Calculated properties

Au on Mg's site in MgO (Fm-3m) (charge +2, spin 1/2, about D4h symmetry, nucleus: Mg with 6 O at 2.05 to 2.18 Å, 3.04 Å from the atom with the most spin, mean of 8 alike) was studied in DD-PBE0 on HSE06 geometries, where its ²⁵Mg nuclear quadrupole coupling constant equals 2.68 MHz and its spin density integrated over the atom's Voronoi cell equals -0.003 electrons.